Cu2PtAl3 in Cmmm by r²SCAN → softest optical mode frequency at q = 0 (negative if unstable) 71.21 cm⁻¹
Co$_2$FePb in Fm-3m, #225 by GGA-PBEsol → softest optical mode frequency at q = 0 (negative if unstable) 149.7 cm⁻¹
AgSiP in R3m by r²SCAN → softest optical mode frequency at q = 0 (negative if unstable) 86.13 cm⁻¹
Co$_2$HfGa in P4/mmm, #123, under biaxial strain of +3% in the (001) plane by MACE-MPA-0 (machine-learned potential) → softest optical mode frequency at q = 0 (negative if unstable) 102.9 cm⁻¹
Mg$_3$HgO$_4$ in P3m1, #156 by r²SCAN → softest optical mode frequency at q = 0 (negative if unstable) 26.08 cm⁻¹, directionally averaged lattice thermal conductivity κ$_L$ at 300 K 8.338 W m-1 K-1, lattice thermal conductivity perpendicular to the c axis at 300 K 12.13 W m-1 K-1, lattice thermal conductivity κ$_L$ along c at 300 K 0.748 W m-1 K-1, average κ$_L$ at 300 K (isotopically pure) 8.605 W m-1 K-1
Co$_2$SbAsO$_2$ in P2$_1$, #4 by GGA-PBEsol → softest optical mode frequency at q = 0 (negative if unstable) 124.8 cm⁻¹
Ti$_5$Ir in Cmmm, #65 by PET-OMat-S (machine-learned potential) → softest optical mode frequency at q = 0 (negative if unstable) 61.46 cm⁻¹
Cd$_2$LaZn$_3$ in P6/mmm, #191 by GGA-PBEsol → softest optical mode frequency at q = 0 (negative if unstable) 40.77 cm⁻¹
Ga$_7$P$_4$As$_3$ in R3m, #160 by PET-OMAD-S (machine-learned potential) → softest optical mode frequency at q = 0 (negative if unstable) 36.55 cm⁻¹
KRbLaSbSe$_4$ in P2/m, #10 by PET-OMat-S (machine-learned potential) → softest optical mode frequency at q = 0 (negative if unstable) -47.93 cm⁻¹
Nb$_3$W$_2$Al in P4/mmm, #123 by GGA-PBEsol → softest optical mode frequency at q = 0 (negative if unstable) 98.91 cm⁻¹, ρ$_{ph}$(300 K) in the ab plane 25.36 μΩ·cm, c-axis electron-phonon resistivity at 300 K 27.78 μΩ·cm, electron-phonon coupling constant λ 0.382, electron MFP at 300 K 6.280 nm
Na$_2$CdO$_2$ in I4/mmm, #139 by GGA-PBEsol → softest optical mode frequency at q = 0 (negative if unstable) 109.8 cm⁻¹, mean high-frequency relative permittivity 3.914, directionally averaged lattice thermal conductivity κ$_L$ at 300 K 4.388 W m-1 K-1, lattice thermal conductivity perpendicular to the c axis at 300 K 4.044 W m-1 K-1, lattice thermal conductivity κ$_L$ along c at 300 K 5.078 W m-1 K-1, average κ$_L$ at 300 K (isotopically pure) 4.433 W m-1 K-1
zinc-blende SiGe, +1.2% [001] uniaxial strain by PET-OMAD-S (machine-learned potential) → softest optical mode frequency at q = 0 (negative if unstable) 400.1 cm⁻¹
ZnAsSe2S in P-1 by HSE06+D3(BJ) → softest optical mode frequency at q = 0 (negative if unstable) 44.98 cm⁻¹
Sr$_2$AsCl in R-3m, #166 by GGA-PBEsol → softest optical mode frequency at q = 0 (negative if unstable) 86.29 cm⁻¹
SrAgZnGe2 in I-4m2 by GGA-PBEsol → softest optical mode frequency at q = 0 (negative if unstable) 47.42 cm⁻¹
ScBiS$_2$ in C2/c, #15, -0.8% [010] uniaxial strain by MACE-MPA-0 (machine-learned potential) → softest optical mode frequency at q = 0 (negative if unstable) 34.46 cm⁻¹
MoVRuC in P-3m1 by MACE-MPA-0 (machine-learned potential) → softest optical mode frequency at q = 0 (negative if unstable) 56.56 cm⁻¹
Zr6WPt in I4/mmm, at 4.5 GPa by EAM (force field) (remark: doubtful: it relaxed to a cell whose proportions differ from the given one's by over 8%) → softest optical mode frequency at q = 0 (negative if unstable) 51.37 cm⁻¹
Cu$_2$SnS$_3$ in Imm2, #44, P = 12 GPa by LDA → softest optical mode frequency at q = 0 (negative if unstable) 49.87 cm⁻¹
CdZn$_4$Se$_2$Te$_3$ in R3m, #160, +2% [1-100] uniaxial strain by HSE → softest optical mode frequency at q = 0 (negative if unstable) 27.25 cm⁻¹
PtCuPTe$_2$ in Cmc2$_1$, #36 by PET-OMAD-S (machine-learned potential) → softest optical mode frequency at q = 0 (negative if unstable) 44.01 cm⁻¹
trigonal Cl6GeRbSc in P312, no. 149 by BLYP → softest optical mode frequency at q = 0 (negative if unstable) 26.57 cm⁻¹, mean high-frequency relative permittivity 3.029, directionally averaged long-wavelength refractive index 1.740, birefringence n$_∥$ − n$_⊥$ relative to the optic axis -0.236
fluorite-type AuAl$_2$, under biaxial strain of -1.2% in the (001) plane by r²SCAN → softest optical mode frequency at q = 0 (negative if unstable) 232.9 cm⁻¹
Ni$_6$Te$_3$Se in R3, #146, with the lattice vectors of Pd$_6$Te$_3$Se by r²SCAN → softest optical mode frequency at q = 0 (negative if unstable) 66.93 cm⁻¹
InGaAsP in P-4m2, +1.5% uniaxial strain along [001] by r²SCAN → softest optical mode frequency at q = 0 (negative if unstable) 52.37 cm⁻¹
Ru$_2$Ga$_2$Ge in P-3m1, #164 by HSE → softest optical mode frequency at q = 0 (negative if unstable) 120.7 cm⁻¹
RbYTe$_2$ in R-3m, #166 by PET-OMat-S (machine-learned potential) → softest optical mode frequency at q = 0 (negative if unstable) 60.64 cm⁻¹
BSCl in P2$_1$/m, #11 by LDA → softest optical mode frequency at q = 0 (negative if unstable) 83.30 cm⁻¹
C$_2$HgN$_2$S$_2$ in P2$_1$/c, #14, with the lattice vectors of C$_2$HgN$_2$Se$_2$ by rVV10 → softest optical mode frequency at q = 0 (negative if unstable) 18.28 cm⁻¹
TiAu4 in I4/m, +1.5% uniaxial strain along [100] by MACE-MPA-0 (machine-learned potential) → softest optical mode frequency at q = 0 (negative if unstable) 56.66 cm⁻¹
MgCd$_2$Se$_3$ in Cmc2$_1$, #36, under biaxial strain of -1% in the (001) plane by GGA-PBEsol → softest optical mode frequency at q = 0 (negative if unstable) 35.30 cm⁻¹